DFT results

[r2SCAN meta-GGA] Mg2Cd3ZnS6 in P2/m: shortest Cd–neighbor distance in the first coordination shell = 2.595 angstrom, longest Cd–X distance (X = first-shell neighbor) = 2.731 angstrom
[HSE06+D3] C2H6Cd in P2_1/c: shortest Cd–neighbor distance in the first coordination shell = 2.131 angstrom, longest Cd–X distance (X = first-shell neighbor) = 2.135 angstrom
[HSE06 hybrid DFT] MgCd3Se4 in C2/m: shortest Cd–neighbor distance in the first coordination shell = 2.817 angstrom, longest Cd–X distance (X = first-shell neighbor) = 2.845 angstrom
[r2SCAN meta-GGA] Cd4ZnSTeSe3 in C2: shortest Cd–neighbor distance in the first coordination shell = 2.558 angstrom, longest Cd–X distance (X = first-shell neighbor) = 2.795 angstrom
[HSE06 hybrid DFT] Cd3Be2STe4 in Cm: shortest Cd–neighbor distance in the first coordination shell = 2.562 angstrom, longest Cd–X distance (X = first-shell neighbor) = 2.865 angstrom